ordered W0.4Mo0.6 in C2/m, under uniaxial strain of +1% in the [001] direction | DFT (LDA) | computed band gap 0.00 eV
CdZnS2 in R-3m, on the lattice of CdZnSe2 | DFT-PBE (remark: doubtful: the gap is so narrow that the bands may be crossed or inverted) | computed band gap 0.05 eV
ordered InGa0.5Al0.5O3 in P-6m2, (0001) plane strained biaxially by -2.25% | GW (G0W0@PBE) | computed band gap 3.79 eV
In2AlAs3 in P3m1 | GW (G0W0@PBE) | computed band gap 0.66 eV
selenium in P3121, (0001) plane strained biaxially by -0.8% | HSE06@PBE | computed band gap 0.93 eV; vs experiment: unstrained Se (trigonal, P3121): band gap 1.87 eV
CaCu5-type NdPt5, under uniaxial strain of +2% in the [0001] direction | DFT-PBE | computed band gap 0.00 eV
copper(II) oxide in Cmcm, under 1 GPa pressure | DFT (LDA) | computed band gap 0.00 eV
LiHV2O6 in R3 | DFT-PBE | computed band gap 2.22 eV
CdI2-type magnesium iodide in P-3m1, (0001) plane strained biaxially by +1.2% | HSE06@PBE | computed band gap 4.34 eV
Sc2InN3 in C2/m, +0.8% biaxial strain in the (001) plane | DFT-PBE | computed band gap 0.84 eV
Sc2V2PtCu in P4/mmm, under 4 GPa pressure | optB88-vdW | computed band gap 0.00 eV
ordered Cd0.25Hg0.75S0.875Se0.125 in Cm | DFT-PBEsol | computed band gap 0.00 eV
GaAl4As5 in Imm2 | PBE0@PBE | computed band gap 2.64 eV
8H-ZnS in P63mc, at 6 GPa | HSE06@PBE | computed band gap 3.77 eV; vs experiment: ZnS (8H, P63mc) at ambient pressure: band gap 3.83 eV
BaCaZr2O6 in P4/mmm | r²SCAN+D3(BJ) | computed band gap 3.83 eV
ordered In0.25Al0.75P0.5As0.5 in R3m, under 4 GPa pressure | DFT-PBEsol | computed band gap 1.14 eV
SrSnSe2 in Imma | GLLB-SC | computed band gap 0.81 eV
InSn in Cmme, under 1.5 GPa pressure | rev-vdW-DF2 | computed band gap 0.00 eV; vs experiment: InSn (phase not stated) at ambient pressure: band gap 0 eV (a metal, no gap)
GaInO3 in R32 | HSE06@PBE | computed band gap 3.22 eV; vs experiment: GaInO3 (β-Ga2O3 type, C2/m): band gap 3.3 eV (approximate)
lithium metathioborate in P3m1, under uniaxial strain of +1% in the [0001] direction | GW (G0W0@PBE) | computed band gap 1.91 eV
rock-salt LiCl in Fm-3m | PBEsol0 | computed band gap 8.50 eV; vs experiment: band gap 9.4 eV (NaCl structure)
Na6LiAgS4 in C2/m | DFT-PBE | computed band gap 2.37 eV
AgLaTiO4 in I4mm | HSEsol | computed band gap 3.03 eV
NbWCo6 in P-6m2, (0001) plane strained biaxially by +1.2% | r²SCAN+rVV10 | computed band gap 0.00 eV